Formula; Case; Method; Remark; Result
bare, unpassivated (-111) surface of the monoclinic polymorph of ZrO2; Zn atom (bonded to 2 C, and to 2 O of the surface) of intact adsorbed ZnEt2, coverage 0.75 per nm²; r²SCAN on r²SCAN+rVV10 geometries; -; "ground-state q_Bader(Zn) 0.94 e; final-state partial charge on Zn from Bader analysis, including the charge of the core hole 1.49 e; Bader electron gain ΔN of the adsorbate in response to core ionization (overestimates the transferred charge) 0.21"
sapphire (Al2O3); Ga_Al-Zn_Al complex, charge -1, atom: Zn with 6 O at 1.94 to 2.19 Å, part of the defect; r²SCAN; -; Zn Bader charge q (ground state) 1.35 e
fluorinated w-ZnO(10-10), 11.9 F nm⁻²; "surface Zn atom (bonded to O and 2 F, and to O of the adsorbate; 0.3 Å below the adsorbate-free surface's top heavy atom) beside intact adsorbed hexafluoroacetylacetone (enol), coverage 0.75 per nm²"; r²SCAN on r²SCAN+rVV10 geometries; "the surface is metastable, as it has a lower form; at best metastable, as a reacted form is lower; a bond of the surface opens"; "ground-state q_Bader(Zn) 1.43 e; final-state partial charge on Zn from Bader analysis, including the charge of the core hole 2.03 e"